When a Re dopant on a Mo site (ReMo) in 2H-MoTe2 in P63/mmc is calculated with DD-RSH-CAM (remark: spin-orbit coupling matters here, and is left out; less sure for a partly filled d or f shell), the donor level (+/0) above E_v is 0.70 eV, the donor level (+/0) below E_c is 0.44 eV, the acceptor level (0/-) above E_v is 1.00 eV and the acceptor level (0/-) below E_c is 0.14 eV.

We ran rev-vdW-DF2 on Sc adatom on free-standing monolayer 2H-WS2 (remark: such values missed their lab check) and found that its double donor level (2+/+) above E_v is -0.06 eV, its double donor level (2+/+) below E_c is 1.93 eV, its (+2/+1) charge transition level relative to the vacuum level is -5.99 eV, its donor level (+/0) above E_v is 1.12 eV, its donor level (+/0) below E_c is 0.74 eV and its (+1/0) charge transition level relative to the vacuum level is -4.81 eV.

We ran G0W0 from r²SCAN + r²SCAN relaxation energies on C on Hf's site in HfO2 in Pca21 (remark: the carriers may be the host's own; a charge may not be stable; the host's gap may be too narrow; the carriers probably lie mostly on the host's atoms; not converged with the cell's size; not checked against measurements) and found that its transition level (4+/3+) above E_v is 0.92 eV.

We ran r²SCAN+rVV10 on an adatom of O on free-standing monolayer 1T-ZrS2 (remark: the same atoms are lower as another defect; an unsure charge correction; such values missed their lab check) and found that its double donor level (2+/+) above E_v is -0.42 eV, its double donor level (2+/+) below E_c is 1.95 eV and its (+2/+1) charge transition level relative to the vacuum level is -7.22 eV.

When interstitial C in h-BN in P63/mmc is calculated with DD-RSH-CAM (remark: a lower state may be missing; this method missed its lab check), the double donor level (2+/+) above E_v is 2.18 eV, the double donor level (2+/+) below E_c is 4.55 eV, the donor level (+/0) above E_v is 2.45 eV, the donor level (+/0) below E_c is 4.28 eV, the acceptor level (0/-) above E_v is 2.90 eV and the acceptor level (0/-) below E_c is 3.83 eV.

We ran rev-vdW-DF2 on a vacancy of W beside an adatom of H in free-standing monolayer 2H-WSe2 (remark: such values missed their lab check) and found that its double acceptor level (-/2-) above E_v is 1.78 eV, its double acceptor level (-/2-) below E_c is -0.18 eV and its (-1/-2) charge transition level relative to the vacuum level is -3.54 eV.

We ran HSE06 on a Cr interstitial (Cr_i) in macedonite (TiPbO3) (remark: a lower state may be missing; a less sure level; less sure for a partly filled d or f shell; a charge may not be stable; an unsure finite-size correction; the host's gap is unsure; this method missed its lab check) and found that its transition level (6+/3+) above E_v is 0.19 eV and its transition level (6+/3+) below E_c is 2.96 eV.

When sulfur adatom on a single layer of GaS in vacuum, with no substrate is calculated with r²SCAN+rVV10 (remark: such values missed their lab check), the double donor level (2+/+) above E_v is -0.72 eV, the double donor level (2+/+) below E_c is 3.53 eV and the (+2/+1) charge transition level relative to the vacuum level is -7.22 eV.

Experimentally, Si (Fd-3m) has a defect level below the conduction band of 0.61 eV (for S, donor) and a defect level below the conduction band of 0.3 eV (for S, donor (+/0), substitutional). When a substitutional S impurity (SSi) in Si (spin-polarized, total moment 1 μB at charge state +1 and 0 μB at charge state 0) is calculated with HSE06, the donor level (+/0) above E_v is 0.90 eV and the donor level (+/0) below E_c is 0.23 eV.

We ran r²SCAN+rVV10 on r²SCAN geometries on an extra Mo atom in amorphous SiO2 with one OH group to six Si (mean over cells' lowest sites) (remark: not checked against measurements; the glass is a bond-switching model) and found that its triple donor level (3+/2+) above E_v is 0.45 eV, its double donor level (2+/+) above E_v is 1.66 eV and its donor level (+/0) above E_v is 3.17 eV.

We ran DD-RSH-CAM on a Sb dopant on a Si site (SbSi) in α-quartz SiO2 (remark: the host's gap may be too wide; this method missed its lab check) and found that its transition level (-/3-) above E_v is 10.52 eV and its transition level (-/3-) below E_c is 0.40 eV.

We ran G0W0 from r²SCAN + r²SCAN relaxation energies on an Er-for-C substitution in 4H-SiC in P6₃mc (at the 2a Wyckoff position with 4 Si nearest neighbours, average distance 1.89 Å) (remark: an unsure finite-size correction; the host's gap may be too narrow; not converged with the cell's size; not checked against measurements; 4f levels left out) and found that its transition level (4+/3+) above E_v is 0.62 eV and its triple donor level (3+/2+) above E_v is 1.31 eV.

When the Ge monovacancy in free-standing puckered GeS monolayer is calculated with dielectric-dependent range-separated hybrid r²SCAN (remark: such values missed their lab check), the donor level (+/0) above E_v is 0.47 eV, the donor level (+/0) below E_c is 2.99 eV, the (+1/0) charge transition level relative to the vacuum level is -5.67 eV, the transition level (0/2-) above E_v is 2.10 eV, the transition level (0/2-) below E_c is 1.36 eV and the (0/-2) charge transition level relative to the vacuum level is -4.05 eV.

We ran HSE06 on isolated Na adatom on an unsupported 1T-SnS2 monolayer (remark: a shallow level, mostly set by the cell's size; depends on the cell's size; such values missed their lab check) and found that its donor level (+/0) above E_v is 2.10 eV, its donor level (+/0) below E_c is 0.42 eV and its (+1/0) charge transition level relative to the vacuum level is -5.34 eV.

When a N dopant on a Se site (NSe) in GeAsSe in Pnna is calculated with r²SCAN+rVV10 with HSE06 band edges (remark: this method missed its lab check), the donor level (+/0) above E_v is 0.39 eV, the donor level (+/0) below E_c is 1.88 eV, the acceptor level (0/-) above E_v is 0.77 eV and the acceptor level (0/-) below E_c is 1.50 eV.

We ran r2SCAN on a Bi dopant on a Ga site (BiGa) in beta-Ga2O3 (ground-state configuration in each charge state) (remark: not checked against measurements) and found that its double donor level (2+/+) above E_v is 1.11 eV, its pressure coefficient of the energy separation from the VBM up to the (+2/+1) level is 19 meV/GPa and its pressure coefficient of the (+2/+1) transition level relative to the conduction band, as depth below the CBM is 26 meV/GPa.

We ran DD-r²SCAN on a Zn-on-Ga antisite (ZnGa) in ZnGaInO4 in P2/m (chemically ordered cations, lowest-energy relaxed structure in each charge state) (remark: not checked against measurements) and found that its donor level (+/0) above E_v is 0.60 eV, its pressure coefficient of the energy separation from the VBM up to the (+1/0) level is -23 meV/GPa and its pressure coefficient of the (+1/0) transition level relative to the conduction band, as depth below the CBM is 46 meV/GPa.

We ran r²SCAN with HSE06 band edges on a C dopant on an O site (CO) in ζ-Nb2O5 (8f Wyckoff site, 2 Nb neighbours, mean distance 1.94 Å) (remark: a charge may not be stable; an unsure finite-size correction; the host's gap is unsure) and found that its transition level (6+/+) above E_v is 3.11 eV and its transition level (6+/+) below E_c is 0.95 eV.

When As on F's site in CaF2 in Fm-3m is calculated with HSE06 (remark: a charge may not be stable; the host's gap may be too narrow), the double donor level (2+/+) above E_v is 5.23 eV, the double donor level (2+/+) below E_c is 4.22 eV, the donor level (+/0) above E_v is 5.37 eV and the donor level (+/0) below E_c is 4.08 eV.

When Br on N's site in Ta3N5 in Cmcm (on the 8f site with 3 Ta neighbours at a mean 2.01 Å) is calculated with r²SCAN with HSE06 band edges + a hydrogenic model with r²SCAN's band mass, the double donor level (2+/+) above E_v is 2.26 eV, the double donor level (2+/+) below E_c is 0.01 eV, the donor level (+/0) above E_v is 2.27 eV and the donor level (+/0) below E_c is 0.00 eV.

We ran DD-RSH-CAM on a F dopant on a Se site (FSe) in 2H-MoSe2 (remark: this method missed its lab check) and found that its donor level (+/0) above E_v is 0.55 eV and its donor level (+/0) below E_c is 0.83 eV.

When a Re dopant on a Zr site (ReZr) in baddeleyite (ZrO2) is calculated with HSE06 (remark: spin-orbit coupling matters here, and is left out; less sure for a partly filled d or f shell; the host's gap may be too narrow), the acceptor level (0/-) above E_v is 4.65 eV and the acceptor level (0/-) below E_c is 0.62 eV.

In experiments on InSb (F-43m), the defect level above the valence band is 0.0099 eV (for Mg, acceptor). When a Mg dopant on an In site (MgIn) in InSb is calculated with DD-RSH-CAM + a hydrogenic model with r²SCAN's band mass (remark: an unsure finite-size correction; spin-orbit coupling matters here, and is left out; this method missed its lab check), the acceptor level (0/-) above E_v is 0.02 eV and the acceptor level (0/-) below E_c is 0.42 eV.

When a Mn dopant on an Al site (MnAl) in AlAs is calculated with HSE06 (remark: less sure for a partly filled d or f shell; this method missed its lab check), the acceptor level (0/-) above E_v is 0.48 eV and the acceptor level (0/-) below E_c is 1.61 eV.

We ran r²SCAN with HSE06 band edges on a Ru dopant on a La site (RuLa) in hexagonal La2O3 in P-3m1 (remark: less sure for a partly filled d or f shell; r2SCAN misplaces the host's 4f levels; an unsure finite-size correction; the carriers may be the host's own; a charge may not be stable; the host's gap may be too narrow) and found that its transition level (5+/3+) above E_v is 0.60 eV and its transition level (5+/3+) below E_c is 4.68 eV.

We ran r2SCAN on interstitial H next to interstitial O in beta-Si3N4 in P63/m (net spin 0 μB at charge +1 and 1 μB at charge 0) (remark: one charge is never the lowest (negative U); this method missed its lab check) and found that its donor level (+/0) above E_v is 0.35 eV and its donor level (+/0) below E_c is 4.64 eV.

We ran HSE06 on a Ru dopant on a Si site (RuSi) in Si2ON2 in Cmc21 (remark: less sure for a partly filled d or f shell; the host's gap may be too narrow) and found that its donor level (+/0) above E_v is 1.46 eV, its donor level (+/0) below E_c is 5.14 eV, its acceptor level (0/-) above E_v is 3.58 eV and its acceptor level (0/-) below E_c is 3.01 eV.

We ran DD-RSH-CAM on an In dopant on a Mg site (InMg) in normal spinel Al2MgO4 (remark: the host's gap may be too wide; this method missed its lab check) and found that its donor level (+/0) above E_v is 7.37 eV, its donor level (+/0) below E_c is 1.86 eV, its acceptor level (0/-) above E_v is 7.92 eV and its acceptor level (0/-) below E_c is 1.31 eV.

When a potassium atom occupying a zinc lattice site in wurtzite zinc monoxide is calculated with DD-RSH-CAM (remark: a lower state may be missing; the host's gap may be too wide; this method missed its lab check), the donor level (+/0) above E_v is 0.34 eV, the donor level (+/0) below E_c is 3.60 eV, the acceptor level (0/-) above E_v is 1.55 eV and the acceptor level (0/-) below E_c is 2.39 eV.

We ran HSE06 on a K dopant on a Bi site (KBi) in Aurivillius-phase Ta2Bi2SrO9 in Cmc21 (remark: the carriers may be the host's own; a charge may not be stable; the host's gap is unsure) and found that its triple donor level (3+/2+) above E_v is 0.65 eV and its triple donor level (3+/2+) below E_c is 3.14 eV.

When isolated Al adatom on an unsupported 1T-ZrSe2 monolayer is calculated with dielectric-dependent range-separated hybrid r²SCAN (remark: such values missed their lab check), the double donor level (2+/+) above E_v is 0.72 eV, the double donor level (2+/+) below E_c is 1.10 eV and the (+2/+1) charge transition level relative to the vacuum level is -5.77 eV.

We ran r²SCAN+rVV10 on Mo-substitutional Hf in freestanding ML 2H-MoS2 (remark: such values missed their lab check) and found that its donor level (+/0) above E_v is -0.20 eV, its donor level (+/0) below E_c is 1.96 eV, its (+1/0) charge transition level relative to the vacuum level is -6.36 eV, its acceptor level (0/-) above E_v is 0.70 eV, its acceptor level (0/-) below E_c is 1.07 eV and its (0/-1) charge transition level relative to the vacuum level is -5.46 eV.